Calculated properties

With DFT-r2SCAN, we obtain for Ga4AsP2Sb [I-4] a formation energy per atom of -0.40 eV atom⁻¹. With WC, we obtain for hexagonal NiSiTa [P-6m2, no. 187] (remark: doubtful: it includes the strain energy of another functional's geometry) a formation energy per atom of -0.57 eV atom⁻¹. With MACE-MPA-0 (machine-learned potential), we obtain for hexagonal AlAuHf [P-6m2, no. 187] a formation energy per atom of -0.56 eV atom⁻¹. With DFT-r2SCAN, we obtain for anti-ThCr2Si2-type BiEr₂O₂ a formation energy per atom of -2.58 eV atom⁻¹. With r²SCAN+rVV10, we obtain for cubic BaPRb [F-43m, no. 216] (remark: doubtful: it includes the strain energy of another functional's geometry) a formation energy per atom of -0.80 eV atom⁻¹. Calculations on tetragonal Co₂Ge₂Hf [I4/mmm, no. 139] with DFT-r2SCAN yield a formation energy per atom of -0.34 eV atom⁻¹. With PET-OMAD-S (machine-learned potential), we obtain for Sn4SiGe3 [R3m] a formation energy per atom of 0.09 eV atom⁻¹. Calculations on monoclinic CFO₃RbTl₂ [P2₁/m, no. 11] with DFT-r2SCAN yield a formation energy per atom of -1.65 eV atom⁻¹.